First-principles data

Q: What does GGA-PBEsol give for a rhombohedral Bi1 Cu1 S2(11-20) slab in #166 (6.3 Å film)?
A: The ionization potential is 5.01 eV.